DFT results

| compound | space group | case | method | remark | result |
|---|---|---|---|---|---|
| SnZrS4 | C2/c | - | HSE06+D3 | - | calculated bandgap energy 1.62 eV |
| YbAuIn2 | Cmcm | - | r2SCAN meta-GGA | - | G_VRH 34.98 GPa; Hill-averaged Young's modulus 90.11 GPa; Hill-averaged Poisson ratio 0.288; polycrystalline longitudinal elastic wave velocity vl 3.307 km s⁻¹; isotropic aggregate VS 1.805 km s⁻¹; elastic-constant Debye temperature TD 210.2 K |
| ZnCd3Se2Te2 | Amm2 | neutral selenium vacancy (next to 2 Cd and 2 Zn), supercell of 32 atoms | r2SCAN meta-GGA | - | average outward displacement of the defect's nearest neighbors 0.021 Å; largest displacement magnitude among host-lattice atoms 0.780 Å |
| Cd2La2AgKF12 | P-6 | - | vdW-DF2 | doubtful: it includes the strain energy of another functional's geometry | mixing energy relative to KLaCdF6 and AgLaCdF6 in the P-6 structure -0.171 meV/atom |
| V4InAlC2 | P-6m2 | (11-20) surface, 5.9 Å film | r2SCAN meta-GGA | - | nearest-neighbor distance averaged over all atoms 2.142 Å; geometric slab thickness excluding atomic radii 4.845 Å; minimum atomic pair distance r_min 1.897 Å |
| K4SrCd3Bi4 | I-42m | - | r2SCAN meta-GGA | - | E_form -0.54 eV atom⁻¹ |
| Co2ZrHf3 | Pmc21 | - | PET-OMat-S (machine-learned potential) | - | G_VRH 43.29 GPa; Hill-averaged Young's modulus 116.7 GPa; Hill-averaged Poisson ratio 0.347; polycrystalline longitudinal elastic wave velocity vl 4.057 km s⁻¹; isotropic aggregate VS 1.962 km s⁻¹; elastic-constant Debye temperature TD 249.0 K |
| CoCeSi2 | Cmcm | aluminum on the silicon site (3-fold site), 1 of 16 replaced | r2SCAN meta-GGA | doubtful: two programs disagree under PBEsol | DOS near EF (about ±0.4 eV) 1.227 states/eV per atom |
| Zn2Ir3 | R-3m | - | HSE06 hybrid DFT | - | calculated bandgap energy 0.00 eV |
| (110) Ti2UO6 surface | C2/m | slab thickness = 13.7 Å | DFT (PBEsol) | doubtful | work function φ 3.98 eV |
| (010) Bi2ZnO4 surface | C2/m | slab thickness = 3.4 Å | DFT (PBEsol) | - | E_surf 0.44 J m-2 |
| SnZr3O8 | I-42m | - | r2SCAN meta-GGA | - | calculated bandgap energy 4.46 eV |